When the 99Ru Mössbauer spectrum of U2Ru3Be [R-3m] is calculated with DFT-r2SCAN, the ruthenium isomer shift referenced to metallic ruthenium is 0.05 mm/s, the Ru Mössbauer quadrupole coupling constant e²qQ is 1.49 mm/s, the V_zz at the Ru nucleus is 19.2 ×10²¹ V/m² and the electric field gradient asymmetry η at the ruthenium nucleus is 0.41.
We ran DFT-r2SCAN on the 99Ru Mössbauer resonance in cubic Ru2ZnSi [Fm-3m] and found that its ruthenium isomer shift referenced to metallic ruthenium is -0.49 mm/s and its Ru Mössbauer quadrupole coupling constant e²qQ is 0.00 mm/s.
We ran DFT-r2SCAN on the 99Ru Mössbauer resonance in trigonal RhRuNbO6 [P-31c] and found that its ruthenium isomer shift referenced to metallic ruthenium is -0.27 mm/s, its Ru Mössbauer quadrupole coupling constant e²qQ is 0.52 mm/s, its V_zz at the Ru nucleus is 6.70 ×10²¹ V/m² and its electric field gradient asymmetry η at the ruthenium nucleus is 0.00.
When the 99Ru Mössbauer resonance in tetragonal V2FeRu [P4/mmm] is calculated with DFT-r2SCAN, the ruthenium isomer shift referenced to metallic ruthenium is 0.14 mm/s, the Ru Mössbauer quadrupole coupling constant e²qQ is 0.04 mm/s, the V_zz at the Ru nucleus is 0.54 ×10²¹ V/m² and the electric field gradient asymmetry η at the ruthenium nucleus is 0.00.
When the 99Ru Mössbauer resonance in monoclinic La4RuSe3 [P2/c] is calculated with r²SCAN+rVV10, the ruthenium isomer shift referenced to metallic ruthenium is 0.55 mm/s, the Ru Mössbauer quadrupole coupling constant e²qQ is -0.93 mm/s, the V_zz at the Ru nucleus is -11.9 ×10²¹ V/m² and the electric field gradient asymmetry η at the ruthenium nucleus is 0.00.
We ran DFT-r2SCAN on the 99Ru Mössbauer resonance in hexagonal Y2Ru3Ir [P63/mmc] and found that its ruthenium isomer shift referenced to metallic ruthenium is 0.14 mm/s, its Ru Mössbauer quadrupole coupling constant e²qQ is 0.10 mm/s, its V_zz at the Ru nucleus is 1.26 ×10²¹ V/m² and its electric field gradient asymmetry η at the ruthenium nucleus is 0.92.
We ran DFT-r2SCAN on the 99Ru Mössbauer spectrum of La4RuSn3 [Pmm2] and found that its ruthenium isomer shift referenced to metallic ruthenium is -0.59 mm/s, its Ru Mössbauer quadrupole coupling constant e²qQ is -1.16 mm/s, its V_zz at the Ru nucleus is -15.0 ×10²¹ V/m² and its electric field gradient asymmetry η at the ruthenium nucleus is 0.64.
We ran DFT-r2SCAN on the 99Ru Mössbauer resonance in tetragonal RuIr6Cu [P4/mmm] and found that its ruthenium isomer shift referenced to metallic ruthenium is -0.16 mm/s, its Ru Mössbauer quadrupole coupling constant e²qQ is -0.04 mm/s, its V_zz at the Ru nucleus is -0.57 ×10²¹ V/m² and its electric field gradient asymmetry η at the ruthenium nucleus is 0.00.
We ran DFT-r2SCAN on the 99Ru Mössbauer resonance in cubic LiRuGa2 [Fm-3m] and found that its ruthenium isomer shift referenced to metallic ruthenium is -0.30 mm/s and its Ru Mössbauer quadrupole coupling constant e²qQ is 0.00 mm/s.
When the 99Ru Mössbauer resonance in hexagonal Sc6RuAs2 [P-62m] is calculated with DFT-r2SCAN, the ruthenium isomer shift referenced to metallic ruthenium is 0.33 mm/s, the Ru Mössbauer quadrupole coupling constant e²qQ is 0.58 mm/s, the V_zz at the Ru nucleus is 7.50 ×10²¹ V/m² and the electric field gradient asymmetry η at the ruthenium nucleus is 0.23.
When the 99Ru Mössbauer resonance in hexagonal HfRuC [P-62m] is calculated with DFT-r2SCAN, the ruthenium isomer shift referenced to metallic ruthenium is -0.31 mm/s, the Ru Mössbauer quadrupole coupling constant e²qQ is 0.06 mm/s, the V_zz at the Ru nucleus is 0.75 ×10²¹ V/m² and the electric field gradient asymmetry η at the ruthenium nucleus is 0.64.
We ran DFT-r2SCAN on the 99Ru Mössbauer resonance in filled skutterudite NdRu4P12 and found that its ruthenium isomer shift referenced to metallic ruthenium is -0.21 mm/s, its Ru Mössbauer quadrupole coupling constant e²qQ is 0.61 mm/s, its V_zz at the Ru nucleus is 7.82 ×10²¹ V/m² and its electric field gradient asymmetry η at the ruthenium nucleus is 0.00.
We ran DFT-r2SCAN on the 99Ru Mössbauer resonance in tetragonal RuIr4Ga5 [P4/mmm] and found that its ruthenium isomer shift referenced to metallic ruthenium is -0.62 mm/s, its Ru Mössbauer quadrupole coupling constant e²qQ is 0.35 mm/s, its V_zz at the Ru nucleus is 4.46 ×10²¹ V/m² and its electric field gradient asymmetry η at the ruthenium nucleus is 0.00.
We ran DFT-r2SCAN on the 99Ru Mössbauer spectrum of La5Ru3In2 [I213] and found that its ruthenium isomer shift referenced to metallic ruthenium is -0.07 mm/s, its Ru Mössbauer quadrupole coupling constant e²qQ is -1.18 mm/s, its V_zz at the Ru nucleus is -15.3 ×10²¹ V/m² and its electric field gradient asymmetry η at the ruthenium nucleus is 0.69.
We ran DFT-r2SCAN on the 99Ru Mössbauer resonance in cubic Ba2RuIrGa6 [Fm-3m] and found that its ruthenium isomer shift referenced to metallic ruthenium is -0.31 mm/s and its Ru Mössbauer quadrupole coupling constant e²qQ is 0.00 mm/s.
When the 99Ru Mössbauer resonance in cubic TaV2Ru [F-43m] is calculated with DFT-r2SCAN, the ruthenium isomer shift referenced to metallic ruthenium is 0.19 mm/s and the Ru Mössbauer quadrupole coupling constant e²qQ is 0.00 mm/s.